DFT results

With PW91, we obtain for MgAl<sub>2</sub>ZrO<sub>6</sub> in P4/mmm a m<sub>e</sub>* of 0.69 m_0. Calculations on C3Si in P3m1 with PBE (remark: without LO-TO splitting) yield a top zone-centre optical mode of 1090 cm⁻¹. Calculations on ZrVWC2 in R3m (+2.4% biaxial strain in the (0001) plane, other dimensions held) with PET-OMat-S (machine-learned potential) yield a strain-induced change in total energy of 20.72 meV per atom and a mean in-plane stress (negative in compression) of 10.90 GPa. Calculations on a 2D sheet of SeMoO<sub>6</sub> (on the lattice of WMoO6) with PBEsol (remark: doubtful) yield a workfunction of 8.61 eV. Calculations on PbFe2O4 in Cc with PBE yield a shortest O–neighbor distance in the first coordination shell of 1.843 Å and a longest O–neighbour distance in the first coordination sphere of 1.882 Å. Calculations on TaReS<sub>3</sub>Te in P3m1 with LDA yield a DOS near E<sub>F</sub> (about ±0.2 eV) of 0.737 states/eV per atom. Calculations on SnBi<sub>2</sub>Te<sub>4</sub> in I-4m2 (at 3 GPa) with PBE yield a mean atomic volume of 33.4 Å³/atom. Calculations on Zr<sub>3</sub>CN<sub>2</sub> in C2/m (C2/m order with 56% unlike pairs) with PBEsol yield a DOS near E<sub>F</sub> (about ±0.4 eV) of 0.273 states/eV per atom and an energy relative to the C2/m ordering with 50% unlike pairs of -0.417 meV per atom. Calculations on NbWMo<sub>2</sub> in Cmm2 (+3% uniaxial strain along [100]) with PBEsol yield a DOS near E<sub>F</sub> (about ±0.2 eV) of 0.509 states/eV per atom and an average electron speed at the Fermi level of 6.698 10⁵ m/s. Calculations on NbWSe4 in P-6m2 (+1.2% biaxial strain in the (0001) plane) with rev-vdW-DF2 yield a DOS near E<sub>F</sub> (about ±0.2 eV) of 0.481 states/eV per atom, a strain-induced change in total energy of 3.764 meV per atom and a mean in-plane stress (negative in compression) of 2.296 GPa. With PBEsol, we obtain for VSn<sub>2</sub> in P6<sub>4</sub>22 a formation energy per atom of 0.06 eV/atom. Calculations on W<sub>2</sub>CrCo<sub>3</sub>Ga<sub>2</sub> in Pn-3m with PBE yield a magnetization M of 0.25 μ_B/atom.